PBEsol predicts that a neutral F vacancy in Cs2TaF2Br4 (C2/m) (36-atom cell) has a DOS within ~0.4 eV of EF of 0.391 states/eV per atom.
r²SCAN+SOC predicts that the (100) surface plane of indium gallium arsenide In4GaAs5 (I-4) (d_slab = 14.2 Å) (remark: doubtful: it includes the strain energy of another functional's geometry) has a surface energy of 0.89 J m⁻².
BEEF-vdW gives Ag at the Hg position (AgHg) in rubidium potassium mercury phosphide Rb2K2HgP2 (R-3m) (sublattice concentration 1/4) a net magnetic moment of the simulation cell (spin only) of 1 Bohr magnetons and a maximum site-projected spin moment of 0.145 Bohr magnetons.
HSEsol gives Sc4AsP2Se (P4/mmm) an atomic volume of 18.9 Å3/atom.
SevenNet-l3i5 (machine-learned potential) gives NiPtAg4Cu10 intermetallic (Pm) a bulk modulus B of 137 GPa.
TPSSh gives Y at the Cd position (YCd) in stannite-type Cu2CdGeTe4 (sublattice concentration 1/4) (remark: doubtful) a net magnetic moment of the simulation cell (spin only) of 0.250 Bohr magnetons and a maximum site-projected spin moment of 0.044 Bohr magnetons.
r²SCAN+rVV10 gives the (10-10) surface plane of niobium iron arsenide Nb6FeAs2 (P-62m) (d_slab = 6.1 Å) a work function of 4.31 eV.
r²SCAN gives a neutral Hf interstitial in HfZrInAl (P4mm) (32-atom cell, from the pure elements) a defect formation energy of 4.44 eV.
r²SCAN gives the (001) surface of Rb2Te5 (C2/m) (15.3 Å film) a calculated smallest direct gap of 0.552 eV.
r²SCAN predicts that TaCo2Cu intermetallic (P4/mmm) has a lattice parameter a of 3.799 Å and a c lattice constant of 3.339 Å.
r²SCAN predicts that a neutral interstitial C atom (C_i) in Sr3Ca4Zn intermetallic (P4/mmm) (32 atoms per supercell) has a largest host-atom relaxation distance of 0.297 Å.
PBEsol gives the (10-10) surface plane of Ti2CoGa3 intermetallic (P6_3/mmc) (d_slab = 8.7 Å) a DOS within ~0.2 eV of EF of 0.956 states/eV per atom, a near-EF spin polarization of -4.90 % and a maximum site-projected spin moment of 0.523 Bohr magnetons.
HSE06 gives the (110) surface plane of NaCl-type BaPo (d_slab = 12.5 Å) an electron affinity (EA) of 2.38 eV.
r²SCAN predicts that the (100) surface plane of YAgSSe (P2_1) (d_slab = 12.5 Å) has an electron affinity (EA) of 3.46 eV.
PET-OMat-S (machine-learned potential) predicts that Rb5Cl4I (I4/mmm) has a heat of formation of -1.97 eV atom⁻¹.
MACE-MPA-0 (machine-learned potential) predicts that SrCaTi2O6 (I-42m) has a heat of formation of -3.28 eV atom⁻¹.
MACE-MPA-0+D3(BJ) (machine-learned potential) predicts that ZrS2I2 (C2/m) has a bulk modulus B of 18 GPa.
N12 gives the (111) surface plane of yttrium aluminum carbide Y6Al2C (Fm-3m) (d_slab = 22.1 Å) (remark: doubtful: it includes the strain energy of another functional's geometry) a surface energy of 1.21 J m⁻².
HSE06 predicts that a substitutional S dopant (SGe) (site 1 of 2) in 4H-Ge (P6_3/mmc) (sublattice concentration 1/32) (remark: doubtful: it includes the strain energy of another functional's geometry) has a substitution energy of 1.47 eV.
LDA gives the (010) surface of YNiAl3 (Pnma) (6.0 Å film) a calculated Eg of 0.00 eV.
PBEsol gives the zirconium nickel tin antimonide Zr10NiSnSb4 (C2) a DOS within ~0.4 eV of EF of 0.879 states/eV per atom.
r²SCAN gives W at the Co position (WCo) in cobalt aluminum silicide Co2AlSi2 (P-3m1) (sublattice concentration 1/12) a DOS within ~0.4 eV of EF of 0.382 states/eV per atom.
r²SCAN+SOC gives a neutral vacancy on the Si sublattice (VSi) in lanthanum indium silicide La2InSi2 (P4/mbm) (30 atoms per supercell) a DOS within ~0.4 eV of EF of 0.449 states/eV per atom.
rVV10 gives neutral antisite Pd on the Se sublattice (PdSe) in 1T-PdSe2 (27 atoms per supercell) a DOS within ~0.4 eV of EF of 0.446 states/eV per atom.